{"compound": "TaLaZn2N4", "space_group": "No. 119", "method": "PBEsol", "DOS within ~0.2 eV of EF [states/eV per atom]": 0.029}
{"compound": "NbWS3Se", "system": "freestanding sheet, uniaxially strained in-plane by +1.5%, normal to a shortest lattice vector, remaining dimensions unchanged", "method": "PBE", "DOS within ~0.2 eV of EF [states/eV per atom]": 0.504, "E_strained − E_unstrained [meV atom⁻¹]": 2.230, "in-plane uniaxial stress (+ tensile, − compressive) [N/m]": 1.692}
{"compound": "SnCdO2", "space_group": "P4/nmm", "system": "on the lattice of SnZnO2", "method": "LDA", "DOS within ~0.2 eV of EF [states/eV per atom]": 0.188}
{"compound": "L12 Cu3Pd", "space_group": "No. 221", "method": "r2SCAN", "DOS within ~0.2 eV of EF [states/eV per atom]": 0.344, "mean Fermi speed [10⁵ m/s]": 6.800}
{"compound": "Nb3CN2", "space_group": "No. 155", "method": "PBE", "DOS within ~0.2 eV of EF [states/eV per atom]": 0.429}
{"compound": "Ta (tantalum)", "space_group": "No. 229", "system": "12 GPa", "method": "PBE", "DOS within ~0.2 eV of EF [states/eV per atom]": 1.255, "mean Fermi speed [10⁵ m/s]": 6.371}
{"compound": "cubic perovskite NiLaO3", "method": "LDA+U", "DOS within ~0.2 eV of EF [states/eV per atom]": 0.232}
{"compound": "GdYBi2", "space_group": "R-3m", "method": "PBE", "remark": "doubtful: the average over energy may be far from the value at the Fermi level itself, and can even change the other way", "DOS within ~0.2 eV of EF [states/eV per atom]": 0.227, "mean Fermi speed [10⁵ m/s]": 3.680, "near-EF spin polarization [%]": -27.21}
{"compound": "InCoNb2S2", "space_group": "No. 6", "system": "under biaxial strain of +3% in the (001) plane", "method": "LDA", "DOS within ~0.2 eV of EF [states/eV per atom]": 0.521}
{"compound": "Ga2TlLa3Pb3", "space_group": "No. 143", "method": "r2SCAN", "DOS within ~0.2 eV of EF [states/eV per atom]": 0.616}
{"compound": "MoAg", "space_group": "Cmmm", "system": "+2.4% uniaxial strain along [100], other dimensions held", "method": "PBE", "DOS within ~0.2 eV of EF [states/eV per atom]": 0.719, "mean Fermi speed [10⁵ m/s]": 5.507, "E_strained − E_unstrained [meV atom⁻¹]": 6.343, "σ_uniaxial (tensile > 0) [GPa]": 4.701}
{"compound": "ordered Hf0.5Ti0.5MoSi2", "space_group": "No. 6", "method": "r2SCAN", "DOS within ~0.2 eV of EF [states/eV per atom]": 0.628}
{"compound": "ordered GaTe0.6S0.4", "space_group": "No. 139", "method": "LDA", "DOS within ~0.2 eV of EF [states/eV per atom]": 0.354}
{"compound": "Ta2NbZrSi4", "space_group": "No. 47", "method": "PBEsol", "DOS within ~0.2 eV of EF [states/eV per atom]": 0.456}
{"compound": "VPbO2Se", "space_group": "No. 123", "method": "PBEsol", "DOS within ~0.2 eV of EF [states/eV per atom]": 0.397, "near-EF spin polarization [%]": 79.54}
{"compound": "Al5CuMoW", "space_group": "No. 123", "system": "+3% biaxial strain in (110), no Poisson relaxation", "method": "PBE", "remark": "doubtful", "DOS within ~0.2 eV of EF [states/eV per atom]": 0.141}
{"compound": "hcp ruthenium", "space_group": "No. 194", "system": "4 GPa", "method": "LDA", "DOS within ~0.2 eV of EF [states/eV per atom]": 0.751, "mean Fermi speed [10⁵ m/s]": 7.137}
{"compound": "MgGeP2 (magnesium germanium phosphide)", "space_group": "No. 166", "method": "r2SCAN+D3(BJ)", "DOS within ~0.2 eV of EF [states/eV per atom]": 0.428, "mean Fermi speed [10⁵ m/s]": 5.778}
{"compound": "TaGe", "space_group": "No. 194", "method": "r2SCAN", "DOS within ~0.2 eV of EF [states/eV per atom]": 0.814}
{"compound": "NiPtGeSi", "space_group": "No. 6", "system": "5 GPa", "method": "WC", "DOS within ~0.2 eV of EF [states/eV per atom]": 0.338}
{"compound": "GdSc", "space_group": "No. 221", "method": "LDA", "remark": "not the ground state", "DOS within ~0.2 eV of EF [states/eV per atom]": 1.477, "mean Fermi speed [10⁵ m/s]": 3.131, "near-EF spin polarization [%]": 2.61, "highest spin moment of any atom [Bohr magnetons]": 6.820}
{"compound": "Al2Ga2N2AsP", "space_group": "No. 3", "method": "LAK", "remark": "doubtful", "DOS within ~0.2 eV of EF [states/eV per atom]": 0.030}
{"compound": "Au2CaSi2", "space_group": "No. 139", "method": "PBE", "DOS within ~0.2 eV of EF [states/eV per atom]": 0.289, "intraband plasma frequency ωp (isotropic average) [eV]": 5.545, "ωp (basal plane) [eV]": 5.272, "ħω_p,c [eV]": 6.055, "ρ × λ (directional average) [10⁻¹⁶ Ω m²]": 14.73, "product of resistivity and electron mean free path in the ab plane [10⁻¹⁶ Ω m²]": 16.14}
{"compound": "MoReS4", "space_group": "P-6m2", "system": "on the lattice of MoReSe4", "method": "LDA", "DOS within ~0.2 eV of EF [states/eV per atom]": 0.484}